DFT results

At the DFT-HSE06 level, ScPtAl (space group Pnma) shows a D(E) averaged from about 0.4 eV below to about 0.4 eV above E_F of 0.371 states/eV per atom. According to r2SCAN+SOC, tin on the aluminum site in W5MoAl2 (space group P-4m2) (1 in 8) has a D(E) averaged from about 0.4 eV below to about 0.4 eV above E_F of 0.410 states/eV per atom. According to HSE12s, cadmium on the niobium site in CuAu-type NbIr (1 in 16) has a D(E) averaged from about 0.4 eV below to about 0.4 eV above E_F of 0.636 states/eV per atom. At the DFT-PBEsol level, Hf3TaNb3C7 (space group Cm) shows a D(E) averaged from about 0.4 eV below to about 0.4 eV above E_F of 0.282 states/eV per atom. At the DFT-PBEsol level, calcium on the magnesium site in MgSc2CSn (space group P2/m) (1 in 6) shows a D(E) averaged from about 0.4 eV below to about 0.4 eV above E_F of 0.206 states/eV per atom. At the DFT (LDA) level, chlorine on the boron site in CrB-type NbB (1 in 14) shows a D(E) averaged from about 0.4 eV below to about 0.4 eV above E_F of 0.366 states/eV per atom. According to r2SCAN+SOC, Zr2RuGa3 (space group P63/mmc) has a D(E) averaged from about 0.4 eV below to about 0.4 eV above E_F of 0.655 states/eV per atom. At the BEEF-vdW level, a neutral silicon self-interstitial in U4Re7Si6 (space group Im-3m) (34-atom cell) shows a D(E) averaged from about 0.4 eV below to about 0.4 eV above E_F of 0.964 states/eV per atom.